compound, symmetry, case, functional, remark, result
GeO₄Rh, Cmmm, -, r²SCAN, -, V/N 10.0 A^3/atom
Ca₃Ge₃Pt₂, P2₁/m, "neutral carbon interstitial defect (Cᵢ), 32-site supercell, all Δμ = 0 relative to the elemental phases", GGA-PBEsol, -, formation energy E_f 2.53 eV
rutile-type CaCl₂, -, "(101) slab, 3.5 Å thick film", HSE06, -, mean nearest-neighbour (NN) spacing 2.670 Å; slab thickness between the outermost nuclei 1.726 Å; shortest nearest-neighbor distance 2.670 Å
Cu₅Ni, P-3m1, "(11-20) slab, 3.8 Å thick film", HSE06, -, total magnetic moment per atom 0.13 μB per atom
6R-Se₂Ta, -, "tin on the selenium site (SnSe) (site 4 of 4), dopant: Sn, 6.25%", r²SCAN, "doubtful: the cells may differ in a second way, such as a distortion that only some of them made, so their differences needn't come from the stated change", N(E) within ~0.4 eV of EF 0.506 states/eV per atom
HfInPd₆, P4/mmm, -, r²SCAN, -, N(E) within ~0.4 eV of EF 0.381 states/eV per atom
Al₂InNi₃, -, "thin film exposing the (110) face, film thickness ~8 Å, plane indexed on the ordered lattice, Si replacing the outermost Al atoms", GGA-PBEsol, -, N(E) within ~0.2 eV of EF 0.510 states/eV per atom
HBiSe2O6, Cmc21, "sheet, 1 layer", rVV10, -, energy of cleavage 0.19 J/m²